First-principles data

Task: estimate the GGA-PBEsol result for PdAg3PtNb in Pm, #6.
Answer: average DOS within approximately ±0.4 eV of the Fermi level 0.646 states/eV per atom, Hill-averaged shear modulus GH 50.28 GPa, VRH-averaged elastic modulus E 137.3 GPa, E_mix (ref. NbPtPd4 and NbPtAg4, both Cmmm) -20.69 meV/atom, Voigt-Reuss-Hill Poisson ratio ν_VRH 0.366 and polycrystalline longitudinal sound velocity 4.374 km/s

Task: estimate the DFT-LDA result for CoLa in R-3m, #166.
Answer: average DOS within approximately ±0.4 eV of the Fermi level 1.577 states/eV per atom

Q: What does r²SCAN give for the VNbO5 (010) surface in P21/m, #11 (t_film = 5.5 Å)?
A: The surface energy is 0.57 J m⁻².

Task: estimate the DSH result for a Fe_Cu center in WCuO3F2 in P21/m, #11 (1 out of 4) (remark: doubtful).
Answer: computed largest Eg near the Fermi energy 2.926 eV